Au$_{2}$HfIn [Fm$\bar{3}$m] was studied in DFT (LDA), where its formation energy equals -0.45 eV per atom. Li4Cu3Ni3Te2O16 [Cm] was studied in DFT-r2SCAN, where its formation energy equals -1.29 eV per atom.